Calculated properties

Crystal & System & Theory & Remark & Result \\
\hline
H at the Σ11 (113)[1-10] symmetric tilt grain boundary in bcc Mo & interstitial, 1.01 solute atoms per nm² & PBEsol + Landauer transport & the same calculation in r2SCAN missed its lab check on pure metals' clean boundaries; may not be converged & RA_doped − RA_clean -0.011 fΩ m²; specific resistance 0.805 fΩ m²; mean electron reflection probability 50.4 %; Landauer G/A 0.6254 ×10¹⁵ S/m² \\
O at the Σ3(112)[1-10] symmetric tilt GB in fcc Rh & interstitial, 1.41 solute atoms per nm² & LAK + Landauer transport & the same calculation in r2SCAN missed its lab check on pure metals' clean boundaries; the functionals differ widely on the added resistance; may not be converged & RA_doped − RA_clean 0.013 fΩ m²; specific resistance 0.360 fΩ m²; mean electron reflection probability 45.7 %; Landauer G/A 1.268 ×10¹⁵ S/m² \\
substitutional Ti on Ru sites at the Σ3 (111)[1-10] STGB in CsCl-structured RuAl & 3.24 solute atoms per nm² & r2SCAN + Landauer transport & this method missed its lab check on pure metals' clean boundaries; may not be converged & RA_doped − RA_clean 0.76 fΩ m²; specific resistance 2.26 fΩ m²; mean electron reflection probability 75.9 %; Landauer G/A 0.3350 ×10¹⁵ S/m² \\
asymmetric Σ75 CSL boundary (3 -4 0)/(2 -11 10) (52.2°) with S solute atoms in BCC W & lowest arrangement found, 2.66 solute atoms per nm² & LAK + Landauer transport & the same calculation in r2SCAN missed its lab check on pure metals' clean boundaries & RA_doped − RA_clean 0.1 fΩ m²; specific resistance 2.11 fΩ m²; mean electron reflection probability for incidence from the (3 -4 0) grain 60.0 %; mean electron reflection probability for incidence from the (2 -11 10) grain 59.8 %; Landauer G/A 0.2841 ×10¹⁵ S/m² \\
Si-site Sn in the (112)[1-10] symmetric tilt GB of MoSi2 (C11b) & 1.22 solute atoms per nm² & PBEsol + Landauer transport & the same calculation in r2SCAN missed its lab check on pure metals' clean boundaries; may not be converged; sensitive to the cell, as the crystal has few channels & RA_doped − RA_clean -4.1 fΩ m²; specific resistance 9.62 fΩ m²; mean electron reflection probability 58.1 %; Landauer G/A 0.06042 ×10¹⁵ S/m² \\
P at the Σ11 (113)[1-10] symmetric tilt grain boundary in fcc Cu & substituting for Cu, 3.14 solute atoms per nm² & r2SCAN + Landauer transport & this method missed its lab check on pure metals' clean boundaries; may not be converged & RA_doped − RA_clean 0.274 fΩ m²; specific resistance 0.339 fΩ m²; mean electron reflection probability 27.7 %; Landauer G/A 0.8182 ×10¹⁵ S/m² \\
nickel replacing aluminum at a Σ5 (310)[001] symmetrical tilt boundary in CsCl-structured NiAl & 1.29 solute atoms per nm² & r2SCAN + Landauer transport & this method missed its lab check on pure metals' clean boundaries; may not be converged & RA_doped − RA_clean -0.017 fΩ m²; specific resistance 0.557 fΩ m²; mean electron reflection probability 35.8 %; Landauer G/A 0.6426 ×10¹⁵ S/m² \\
Mg at the Σ11 (113)[1-10] symmetric tilt grain boundary in fcc Ir & substituting for Ir, 1.17 solute atoms per nm² & PBEsol + Landauer transport & the same calculation in r2SCAN missed its lab check on pure metals' clean boundaries; may not be converged & RA_doped − RA_clean 0.093 fΩ m²; specific resistance 0.372 fΩ m²; mean electron reflection probability 43.3 %; Landauer G/A 1.164 ×10¹⁵ S/m² \\
interstitial C at the asymmetric 22° grain boundary (10 -9 -1 7)/(5 -11 6 7) in hcp Ru & site ranked 53 of 101 from the most stable by a learned potential, 0.84 solute atoms per nm² & PBEsol + Landauer transport & the same calculation in r2SCAN missed its lab check on pure metals' clean boundaries & RA_doped − RA_clean 0.042 fΩ m²; specific resistance 0.709 fΩ m²; mean electron reflection probability for incidence from the (10 -9 -1 7) grain 52.3 %; mean electron reflection probability for incidence from the (5 -11 6 7) grain 53.4 %; Landauer G/A 0.7452 ×10¹⁵ S/m² \\
interstitial H at the (110) twin boundary in MnP-type NiSi & 2.94 solute atoms per nm² & LAK + Landauer transport & the same calculation in r2SCAN missed its lab check on pure metals' clean boundaries & RA_doped − RA_clean 0.040 fΩ m²; specific resistance 1.22 fΩ m²; mean electron reflection probability 42.3 %; Landauer G/A 0.3458 ×10¹⁵ S/m² \\
Ni on the Ti sublattice at the (011) twin in C54 TiSi2 & 3.53 solute atoms per nm², with a the shortest axis and c the longest & PBEsol + Landauer transport & the same calculation in r2SCAN missed its lab check on pure metals' clean boundaries; may not be converged & RA_doped − RA_clean 1.53 fΩ m²; specific resistance 2.31 fΩ m²; mean electron reflection probability 58.6 %; Landauer G/A 0.2531 ×10¹⁵ S/m² \\
θ-CuAl2 (101)[010] STGB containing Sn substituted for Cu & 1.08 solute atoms per nm² & PBEsol + Landauer transport & the same calculation in r2SCAN missed its lab check on pure metals' clean boundaries; a lower structure of the clean boundary exists; may not be converged & RA_doped − RA_clean 0.093 fΩ m²; specific resistance 0.730 fΩ m²; mean electron reflection probability 42.5 %; Landauer G/A 0.5816 ×10¹⁵ S/m² \\